Calculated properties

Within PBE, Ba<sub>2</sub>OI<sub>2</sub> in Cmmm (uniaxial strain ε = +2% along [010]) is found to have a distance from Ba to its farthest first-shell neighbor of 2.629 Å and an average strain perpendicular to the loading direction of -0.551 %.
Within PBE, iridium in Im-3m is found to have a crystal density of 21.12 g/cm^3, a mean NN distance of 2.698 Å, a cell length a of 3.115 Å and a minimum nearest-neighbour distance for Ir of 2.698 Å. Experimentally, Ir (native iridium, Fm-3m) has a density of 22.65 g/cm³.
Within r2SCAN+rVV10, Ga2AlAs3 in P3m1 (-1.5% biaxial strain in the (0001) plane) is found to have a mean atomic volume of 22.1 Å^3/atom.
Within PBE, ordered Ge<sub>1.5</sub>Si<sub>1.5</sub>N<sub>4</sub> in R-3m is found to have a CBM effective mass of 0.33 m_e.
Within MACE-MPA-0 (machine-learned potential), TiSiN<sub>2</sub>O in Cc (remark: without LO-TO splitting) is found to have a maximum zone-center phonon frequency (no LO-TO splitting) of 815 cm-1.
Within PBE, TiSi<sub>2</sub>C<sub>3</sub> in I-4m2 (ε<sub>biax</sub> = +1% in the (001) plane) (remark: without LO-TO splitting) is found to have a maximum zone-center phonon frequency (no LO-TO splitting) of 795 cm-1.
Within LDA, Ni<sub>3</sub>Fe<sub>3</sub>O<sub>8</sub> in Imm2 (remark: doubtful: it includes the strain energy of another functional's geometry) is found to have an enthalpy of formation of -1.35 eV per atom.
SnGeSi2O8 in Pm (-1.5% biaxial strain in the (001) plane) was studied in SevenNet-l3i5+D3(BJ) (machine-learned potential), where its mean atomic volume equals 9.2 Å^3/atom.